DFT results

When the (001) surface of IrPt4 (I4/m) (5.9 Å film) is calculated with PBE, the surface formation energy is 2.02 J/m^2.
When tetragonal Sn2RuPdLa(100) (I-4m2) (8.9 Å thin film) is calculated with PET-MAD-S 1.6 (machine-learned potential), the surface formation energy is 1.04 J/m^2.
We ran LDA on a 2D form of trigonal Sc2Ge2S5 (P-3m1) (2 ML) and found that its CBM depth below vacuum is 5.34 eV.
When Co substituting for Fe in marcasite FeS2 (Pnnm) (1 in 8) is calculated with AM05 (remark: doubtful), the net spin magnetic moment per cell is 0.197 Bohr magnetons and the highest spin moment of any atom is 0.099 Bohr magnetons.